Computed values

Crystal & Functional & Remark & Segregation energy referenced to the identical defect in bulk Al₃Sc (negative values favor segregation) [eV] \\
\hline
diffusion of the pair of substitutional P and a vacancy on Al sites along the Σ5 (310)[001] symmetric tilt grain boundary in L12 Al3Sc & GGA-PBEsol & not checked against measurements & -1.96 \\